freestanding (101)-oriented HfO$_2$ thin film 8 cation layers thick, cut from the ferroelectric orthorhombic Pca2_1 phase, bulk P along [001], NH-substituted surfaces (1 O replaced per 36 Å² on each) / r2SCAN on r2SCAN+rVV10 geometries (remark: not checked against measurements; it may have no barrier to the lower form; sensitive to the arrangement of H; only metastable) / vacuum-level shift on going from the negatively to the positively polarised face: -1.88 eV
freestanding (001)-oriented Hf$_{0.5}$Zr$_{0.5}$O$_2$ thin film 8 cation layers thick, cut from the ferroelectric orthorhombic Pca2_1 phase, P ∥ c, alternating Hf/Zr planes, 1 × (OH⁻ on the P+ face, H⁺ on the P− face) adsorbed per 26 Å² / HSE06 on r2SCAN+rVV10 geometries (remark: not checked against measurements; sensitive to the arrangement of H) / vacuum-level shift on going from the negatively to the positively polarised face: 0.39 eV